Task: estimate the r2SCAN result for Ba2NbO3N (Immm).
Answer: mean Bader basin volume (Ba) 23.8 Å³, mean Bader basin volume (Nb) 9.2 Å³, mean Bader basin volume (O) 14.5 Å³ and mean Bader basin volume (N) 13.6 Å³

Q: What does r2SCAN+rVV10 give for C7H6ClNO5 (P-1)?
A: The mean Bader basin volume (C) is 9.2 Å³, the mean Bader basin volume (H) is 3.7 Å³, the mean Bader basin volume (O) is 16.5 Å³, the mean Bader basin volume (N) is 6.5 Å³ and the mean Bader basin volume (Cl) is 28.7 Å³.

Q: What does r2SCAN give for Ba2Zn3Al (Fmmm)?
A: The mean Bader basin volume (Ba) is 31.1 Å³, the mean Bader basin volume (Zn) is 29.0 Å³ and the mean Bader basin volume (Al) is 27.3 Å³.

Task: estimate the r2SCAN result for cubic double perovskite Sr2CdWO6 (Fm-3m).
Answer: mean Bader basin volume (Sr) 17.6 Å³, mean Bader basin volume (Cd) 12.6 Å³, mean Bader basin volume (W) 8.3 Å³ and mean Bader basin volume (O) 13.9 Å³

Q: What does r2SCAN give for MgZrCoRh (F-43m)?
A: The mean Bader basin volume (Mg) is 5.3 Å³, the mean Bader basin volume (Zr) is 13.7 Å³, the mean Bader basin volume (Co) is 18.6 Å³ and the mean Bader basin volume (Rh) is 25.1 Å³.

Q: What does r2SCAN+rVV10 give for CsYTeSe (R3m)?
A: The mean Bader basin volume (Cs) is 38.6 Å³, the mean Bader basin volume (Y) is 16.1 Å³, the mean Bader basin volume (Te) is 46.4 Å³ and the mean Bader basin volume (Se) is 40.4 Å³.

Task: estimate the r2SCAN+rVV10 result for CsAsH2 (Pmmn).
Answer: mean Bader basin volume (Cs) 42.1 Å³, mean Bader basin volume (As) 41.6 Å³ and mean Bader basin volume (H) 11.2 Å³

Q: What does r2SCAN+U give for Sr2AgPuO6 (C2/m)?
A: The mean Bader basin volume (Ag) is 16.9 Å³, the mean Bader basin volume (Sr) is 17.4 Å³, the mean Bader basin volume (Pu) is 12.9 Å³ and the mean Bader basin volume (O) is 14.3 Å³.

Task: estimate the r2SCAN result for Pd7Pt2Ga2 (Imm2).
Answer: mean Bader basin volume (Pd) 15.6 Å³, mean Bader basin volume (Pt) 17.7 Å³ and mean Bader basin volume (Ga) 11.1 Å³

Task: estimate the r2SCAN+rVV10 result for C4H5CdN2O4P (P21/c).
Answer: mean Bader basin volume (Cd) 14.7 Å³, mean Bader basin volume (C) 10.2 Å³, mean Bader basin volume (P) 3.3 Å³, mean Bader basin volume (O) 17.2 Å³, mean Bader basin volume (N) 14.7 Å³ and mean Bader basin volume (H) 4.5 Å³

Task: estimate the r2SCAN result for GdPdZn (P-62m).
Answer: mean Bader basin volume (Gd) 17.9 Å³, mean Bader basin volume (Pd) 23.9 Å³ and mean Bader basin volume (Zn) 17.8 Å³

Q: What does r2SCAN give for BaCaAu3 (Cmcm)?
A: The mean Bader basin volume (Ba) is 25.9 Å³, the mean Bader basin volume (Ca) is 14.9 Å³ and the mean Bader basin volume (Au) is 31.6 Å³.

Q: What does r2SCAN give for NpGe3 (Pm-3m)?
A: The mean Bader basin volume (Np) is 19.5 Å³ and the mean Bader basin volume (Ge) is 19.1 Å³.

Q: What does r2SCAN+U give for Cs2Cu3MnF12 (R-3m)?
A: The mean Bader basin volume (Cs) is 37.5 Å³, the mean Bader basin volume (Cu) is 9.0 Å³, the mean Bader basin volume (Mn) is 6.2 Å³ and the mean Bader basin volume (F) is 14.3 Å³.

Task: estimate the r2SCAN result for SrAgAl4 (Cmcm).
Answer: mean Bader basin volume (Sr) 18.2 Å³, mean Bader basin volume (Ag) 29.4 Å³ and mean Bader basin volume (Al) 18.8 Å³

Task: estimate the r2SCAN+U result for Sr2YFe2GaO7 (Cc).
Answer: mean Bader basin volume (Sr) 16.9 Å³, mean Bader basin volume (Y) 12.5 Å³, mean Bader basin volume (Fe) 10.8 Å³, mean Bader basin volume (Ga) 9.4 Å³ and mean Bader basin volume (O) 14.7 Å³